Simulation summary

HSEsol run on Ru2Al3 (I4/mmm), Ag(Ru) center, 1-in-10 replacement finished: N(E) within ~0.4 eV of EF = 0.160 states/eV per atom
DFT-r2SCAN run on MgLaZn2In (I-4m2), Mg(Zn)^{0} center, 25-atom simulation cell finished: N(E) within ~0.4 eV of EF = 0.510 states/eV per atom
DFT-r2SCAN run on Rh5Si3 (Pbam) finished: N(E) within ~0.4 eV of EF = 0.452 states/eV per atom
DFT-PBEsol run on Nb2AlC MAX phase, Au(Al) center, 1-in-8 replacement finished: N(E) within ~0.4 eV of EF = 0.408 states/eV per atom